Within rev-vdW-DF2, the reaction Si2Cl6* → SiCl2SiCl3* + Cl* on Si-terminated Mo3Si(110) precovered with 14.8 F per nm² (1.35 nm² cell) (remark: this method missed its lab check on clean surfaces' barriers; the surface itself rearranges; the layer rearranges into a lower form than its reference; the layer has a lower arrangement that the search missed; counts from the reactant's rearranged layer; the top may be too high, as its layer is in a higher form than the reactant's; may include a further rebuilding of the surface; a lower path may have been missed) is found to have a transition-state energy relative to the adsorbed reactant of 2.43 eV.
The reaction O-Al(NMe2)2* + H2O → O-Al(NMe2)(OH)* + HNMe2 (co-reactant's ligand exchange; following O-H* + Al(NMe2)3 → O-Al(NMe2)2* + HNMe2; the grafted Al is bonded to one O and one OH of the surface) on α-Al2O3(0001) hydroxylated to 15.3 bridging OH/nm² (1.37 nm² cell) was studied in rev-vdW-DF2//r2SCAN+rVV10 (remark: not checked against measurements), where its reactant Ead (negative for exothermic adsorption) equals -0.65 eV, its overall reaction energy ΔE (isolated reactants → isolated products) equals -0.54 eV, its overall reaction energy at the most favourable site found (isolated reactants → isolated products) equals -0.60 eV, its E(adsorbed products before desorption) − E(separated reactants) equals -1.28 eV and its desorption energy of the gaseous byproduct equals 0.74 eV.